Simulation summary

1. SrCu3O4 (Cmmm): r²SCAN computed energy gap 0.5 eV
2. LaMnNP (P4/nmm), +3% biaxial strain in (001), no Poisson relaxation: GGA-PBEsol computed energy gap 0.0 eV
3. Pd2Ge (P63/mmc): GGA-PBEsol computed energy gap 0.0 eV
4. TiNb4C4 (I4/m), +1% uniaxial strain parallel to [110]: TPSS computed energy gap 0.0 eV
5. Sr2NaO2I (R-3m), lattice fixed to that of Sr2AgO2I: GW (G0W0@r2SCAN) computed energy gap 3.3 eV
6. Li2CaAsP (Fmm2), ordered Fmm2 structure: r²SCAN computed energy gap 0.0 eV
7. Kr (Fm-3m), under 3 GPa: TASK computed energy gap 11.4 eV [measured: Kr (solid) at ambient pressure: band gap = 11.6 eV (ionization to conduction band bottom)]
8. GaAlAs2 (P3m1): GW (G0W0@r2SCAN) computed energy gap 1.8 eV
9. TiPtNiGa (F-43m): HSE computed energy gap 0.0 eV
10. Ag2SnCl6 (R-3), (0001) biaxial strain, ε = -3%: HSE06+D3(BJ) computed energy gap 3.2 eV
11. Zr5GaCd2 (I4/mcm): r²SCAN computed energy gap 0.0 eV
12. KIrS2 (P63/mmc): HSE computed energy gap 2.3 eV
13. AgTePSe (R3m): HSE computed energy gap 0.3 eV
14. orpiment (As2S3), uniaxial strain ∥ [001]: -3.6%, transverse dimensions constant: evGW0@r2SCAN computed energy gap 2.7 eV [measured: unstrained As2S3 (monoclinic, P21/c): band gap = 2.5 eV]
15. V2MoO8 (C2/m), under 8 GPa: SOGGA computed energy gap 0.0 eV
16. Fe2Si (P-3m1), +1.6% uniaxial strain parallel to [0001]: HSE computed energy gap 0.0 eV
17. Rb3RhH6 (Fm-3m), at 6 GPa: WC computed energy gap 3.4 eV
18. BiAs7S12 (Pm), (010) biaxial strain, ε = -0.8%: B3PW91 computed energy gap 2.0 eV
19. Pd5Si (P-62m): GGA-PBEsol computed energy gap 0.0 eV
20. V4Ru8Ga3Si (Pmmm), -1% uniaxial strain parallel to [010]: GGA-PBEsol computed energy gap 0.0 eV
21. C10H10Br6IN2P (C2/m), under 3 GPa: LDA computed energy gap 0.2 eV
22. RbPtO6I (P312): HSE computed energy gap 3.5 eV
23. Pb2STe (C2/m): r2SCAN0 computed energy gap 1.8 eV
24. SrO2 (I4/mmm), -2% uniaxial strain along [100]: HSE computed energy gap 4.6 eV